Compound & Space group & Method & Mean atomic volume [Å3/atom] \\
\hline
Hg$_{7}$Sn & Fm$\bar{3}$m, cubic & HSE06 & 25.5 \\